Calculated properties

Task: estimate the r²SCAN result for La3Lu3Se7S2 in P2_1/m.
Answer: net moment 0.00 μB per atom

Q: What does r2SCAN+rVV10 give for Hf2N2Po in P2_1/m?
A: The net moment is 0.00 μB per atom.